We ran r²SCAN+rVV10 on substitutional magnesium in ferrite (Fe) (1 in 32) and found that its density of states within about 0.4 eV of the Fermi energy is 0.724 states/eV per atom, its spin polarization near the Fermi level is -60.33 %, its total magnetization of the cell is 81.45 Bohr magnetons and its max. atomic spin moment ms is 2.792 Bohr magnetons. When trigonal Au2CuNi3Sn6 (space group No. 164) is calculated with GGA-PBEsol (remark: without LO-TO splitting), the top zone-centre optical mode is 241 cm-1. We ran GGA-PBEsol on a (100) slab of orthorhombic InPd3 (space group No. 59) (6.9 Å film) and found that its workfunction is 4.86 eV. When a (100) slab of monoclinic KSTl (space group No. 11) (5.6 Å film) is calculated with GGA-PBEsol, the surface energy σ is 0.19 J m-2. We ran BEEF-vdW on orthorhombic In2N4SSeTi8 (space group No. 44) and found that its density of states within about 0.4 eV of the Fermi energy is 0.536 states/eV per atom. When indium replacing scandium in cubic BaO3Sc (space group No. 221) (1 in 8) is calculated with r²SCAN, the lattice constant a is 4.182 Å, the average distance from the dopant site to its 6 nearest neighbors is 2.122 Å and the relative change in mean atomic volume is 0.442 %. When In substituting for Al in ZrRhAl2 (space group P4/mmm) (1 in 16) is calculated with PET-OMAD-S (machine-learned potential), the substitutional energy is 0.97 eV. When tetragonal Ag3Pt (space group No. 139) is calculated with DFT-LDA, the density of states within about 0.4 eV of the Fermi energy is 0.298 states/eV per atom. We ran N12 on trigonal CO2Zr6 (space group No. 162) (remark: doubtful: it includes the strain energy of another functional's geometry) and found that its formation enthalpy is -1.41 eV per atom. We ran HSE on Mn substituting for Cr (site 1 of 2) in CaCr2HfO6 (space group R3) (1 in 8) (remark: doubtful) and found that its theoretical width of the largest electronic gap close to EF is 2.470 eV. We ran GGA-PBEsol on WB2 (space group R-3m) and found that its density of states within about 0.2 eV of the Fermi energy is 0.130 states/eV per atom. We ran SevenNet-l3i5 (machine-learned potential) on a neutral platinum interstitial in trigonal AlCuMg3PtY3 (space group No. 143) (27-atom cell, from the pure elements) (remark: doubtful: it relaxed to a cell whose proportions differ from the given one's by over 8%) and found that its formation energy is -1.21 eV.